First-principles data

NbVFe2Sb2 (P-4m2) was studied in LDA, where its excess enthalpy over a mechanical mixture of F-43m NbFeSb and F-43m VFeSb equals 15.11 meV per atom.